DFT results

r2SCAN+D4 gives Ga8Se5S3 (P3m1) a m_h* (harmonic average over directions) of 0.398 m_e.
PET-OMat-S (machine-learned potential) predicts that ilmenite ZnSnO3 has a cell volume per atom of 12 Å^3/atom.
r2SCAN+D3(BJ) gives C7H5As (Pc) a computed minimum direct band gap of 3.013 eV.
r2SCAN gives Mn3IrN (Pm-3m) (remark: not the ground state; doubtful) a DOS within ~0.2 eV of E_F of 1.266 states/eV per atom.
GW (G₀W₀@r2SCAN) predicts that CsLiTeBr4Cl2 (C2) (at a pressure of 4 GPa) has a computed bandgap energy of 3.9 eV.
GFN1-xTB (tight binding) predicts that a two-dimensional (2D) nanosheet of NbMoS4 (in-plane strain: +4%, biaxial) has a DOS within ~0.2 eV of E_F of 1.057 states/eV per atom, an elastic strain energy of 27.52 meV/atom and a mean normal membrane stress (tension positive) of 3.182 N/m.
HSE06 predicts that KHgBr3 (Pm-3m) (remark: without LO-TO splitting) has a highest Γ-point phonon frequency of 139 cm-1.
r2SCAN predicts that Hg2Cd3Se4Te (Imm2) has a cell volume per atom of 30 Å^3/atom.
HSE06 gives FeBi2F8 (C2/m) a computed bandgap energy of 3.1 eV.
r2SCAN gives CaPb3Ge2O8 (C2) ([010] axis strained uniaxially by -1%) a cell volume per atom of 15 Å^3/atom.
HSE06 gives Mo6SnGa (P4/mmm) a B_0 of 239 GPa.
PBEsol+SOC gives MnPd4Pt (C2/m) ((001) plane strained biaxially by +3%) a computed bandgap energy of 0.0 eV.
rVV10 gives CH3SiNO (Pnma) (+1% biaxial strain in the (001) plane) an elastic strain energy of 0.111 meV/atom and an average of the two in-plane principal stresses (tension taken as positive) of 0.173 GPa.
PET-OMat-S (machine-learned potential) predicts that rock-salt ZrC (remark: without LO-TO splitting) has a highest Γ-point phonon frequency of 360 cm-1. In the lab, it shows a zone-centre TO phonon of 13 THz, or 434 cm⁻¹ (zone-centre optical mode, TO and LO not distinguished).
GFN1-xTB (tight binding) gives AgCu2I4 (P-42m) (at a pressure of 1 GPa) a computed bandgap energy of 0.0 eV.
r2SCAN+rVV10 gives Pb3Cd2S5 (I4/mmm) a m_h* (harmonic average over directions) of 0.241 m_e.